First-principles data

Calculations on Al1 S3 Si1 (space group P-31m) (in the unit cell of InSiS3) with PET-OMat-S+D3(BJ) (machine-learned potential) (remark: without LO-TO splitting) yield a highest optical phonon frequency at Γ of 604 cm^-1.
Calculations on δ-NbNi3 ((010) biaxial strain, ε = -1.6%) with DFT-PBEsol (remark: without LO-TO splitting) yield a highest optical phonon frequency at Γ of 289 cm^-1.
Calculations on LaY4 (space group I4/m) with DFT-PBEsol (remark: without LO-TO splitting) yield a highest optical phonon frequency at Γ of 129 cm^-1.
Calculations on O4 Si1 Ti1 (space group I-4m2) with rigid-ion Morse (force field) (remark: without LO-TO splitting) yield a highest optical phonon frequency at Γ of 851 cm^-1.